Calculated properties

r²SCAN+rVV10 gives NaClO₄·H₂O (C2/c) a volumetric mass density of 2.18 g/cm³, an energy relative to the most stable decomposition products of 41 meV per atom and a cohesive energy of 3.20 eV atom⁻¹. When NaClO4·H2O (C2/c) is measured, the density is 2.02 g/cm³ (given as specific gravity).
r²SCAN+U+rVV10 predicts that Mn₂OI₂ (I4/mmm) has a volumetric mass density of 5.05 g/cm³ and an energy relative to the most stable decomposition products of 106 meV per atom.
r2SCAN predicts that Li₂ThTc₂O₇ (I4/mmm) has a volume of 11.7 Å³/atom.
PBEsol predicts that SrGeB2Se6 (P32) has a net magnetization of 0.00 μB per atom.
r²SCAN+U gives NiCo₃O₄ (Pmn2₁) an enthalpy of formation of -1.15 eV atom⁻¹.
r²SCAN+rVV10 predicts that Tl₂HfBr₆ (P2₁/c) has a calculated energy band gap of 3.15 eV.
PBE predicts that Zr2WFe3 (P63/mmc) has a maximum atomic magnetic moment μ_max of 1.53 μ_B, a magnetization of 0.00 T, an unsigned degree of spin polarisation at EF of 0.0 % and a FM stabilisation energy against the most favourable competing order of -26 meV per magnetic atom.
PBE predicts that TaRuOs (Pnma) has a net magnetization of 0.00 μB per atom.
r²SCAN+U gives TlCrO₂ (R3̄m) a volumetric mass density of 9.15 g/cm³, an energy relative to the most stable decomposition products of 113 meV per atom and a DOS at the Fermi level of 0.24 per eV per atom.
r²SCAN+rVV10 gives Zr2Te3Cl4 (P1) a calculated energy band gap of 1.15 eV.
PBEsol predicts that La₂Cd₃Sn₃ (R3̄m) has a volumetric mass density of 7.88 g/cm³ and a DOS at the Fermi level of 0.43 per eV per atom.
PBE gives ScNi (Pm3̄m) a bulk modulus K of 109 GPa.